DFT results

Q: What does DFT-LDA give for Ba2SrSn3O9 (Cmmm) (remark: doubtful: it includes the strain energy of another functional's geometry)?
A: The E_f is -2.58 eV atom⁻¹.

Q: What does MACE-MPA-0 (machine-learned potential) give for Lu2Bi2AsCl (P3m1) (remark: doubtful: it includes the strain energy of another functional's geometry)?
A: The E_f is -0.67 eV atom⁻¹.